Calculated properties

Q: What does BEEF-vdW give for Si substituting for Zn in ZnMoO4 [P2/c] (1 in 4) (remark: doubtful: the run may have ended in a false, metastable or unconverged electronic or spin state)?
A: The net spin magnetization integrated over the cell is 0.000 Bohr magnetons.

Task: estimate the PBEsol result for the (11-20) surface of Co2AgAl [P3m1] (4.0 Å film).
Answer: electron work function 4.37 eV